Simulation summary

1. AuInI4 (I-4): r²SCAN+rVV10 mass of iodine liberated in step 1 relative to initial sample mass 15.5 %
2. SrIn2I8 (C2/m): r²SCAN+rVV10 mass of iodine liberated in step 1 relative to initial sample mass 28.6 %
3. Cs4InI5 (P4): r²SCAN+rVV10 mass of iodine liberated in step 1 relative to initial sample mass 9.9 %